Computed values

When CdZnFr₂SbAs [Cm] is calculated with HSE06 hybrid DFT, the theoretical band-gap energy is 0.16 eV.

When the (010) surface plane of InAlN₂ (indium aluminum nitride) [Pna2₁] (10.0 Å thin film) is calculated with HSEsol, the theoretical band-gap energy is 2.41 eV. When Al0.5In0.5N (alloy, wurtzite, P63mc) is measured, the optical gap is 2.56 eV (film, sputtered on sapphire, degenerate n-type 10^20-10^21 cm-3, Burstein-Moss shifted).

When a (100)-oriented intermetallic Zn₂Ga₂Al₃ surface [C2/m] (17.1 Å thin film) is calculated with HSE06 hybrid DFT, the theoretical band-gap energy is 0.00 eV.

We ran HSE03 on the (10-10) surface of CaMgAl [P-62m] (20.3 Å film) and found that its theoretical band-gap energy is 0.00 eV.

When the (010) surface plane of MgLa₂ZrO₆ (magnesium lanthanum zirconium oxide) [P2₁/c] (5.8 Å thin film) is calculated with WC, the theoretical band-gap energy is 3.59 eV.

We ran HSE06 hybrid DFT on Ba₃FeNb₂O₉ (barium iron niobium oxide) [P-3m1] (remark: doubtful) and found that its theoretical band-gap energy is 1.69 eV.

We ran DFT (PBEsol) on a (0001)-oriented Ta surface [P6₃/mmc] (13.7 Å thin film) and found that its theoretical band-gap energy is 0.00 eV. In experiments on bulk Ta (Im-3m), the band gap is 0 eV (a metal, no gap).

When a (11-20)-oriented AlCdSbSe surface [R3m] (10.8 Å thin film) is calculated with r2SCAN meta-GGA, the theoretical band-gap energy is 1.58 eV.

We ran DFT (PBEsol) on a (111)-oriented K2PtCl6-type HfRb₂Cl₆ surface (17.5 Å thin film) and found that its theoretical band-gap energy is 4.09 eV.

When a (001)-oriented TlAt surface [Fm-3m] (14.0 Å thin film) is calculated with HISS, the theoretical band-gap energy is 2.74 eV.

We ran r2SCAN meta-GGA on CdAg₂SiSeTe₃ [Cm] and found that its theoretical band-gap energy is 0.63 eV.

When Al₈Ni₂Rh₄RuIr [Imm2] is calculated with vdW-DF-cx, the theoretical band-gap energy is 0.00 eV.